Simulation summary

anatase (TiO₂), Co_Ti, charge +1, spin 1, about Cs symmetry, nucleus: Ti with 6 O at 1.94 to 2.00 Å, 3.01 Å from the atom with the most spin; r2SCAN on HSE06 geometries (remark: not checked against measurements; a lower, rearranged state exists); quadrupole coupling constant eQV_zz/h for titanium-47 7.76 MHz
monoclinic ZrO₂ [P2₁/c], Ti_Zr–V_O, charge +1, spin 1/2, on the O site with 3 Zr at a mean 2.09 Å, about C1 symmetry, nucleus: Ti with 6 O at 1.95 to 2.33 Å, part of the defect and with the most spin; PBEsol on HSE06 geometries (remark: not checked against measurements); quadrupole coupling constant eQV_zz/h for titanium-47 -27.8 MHz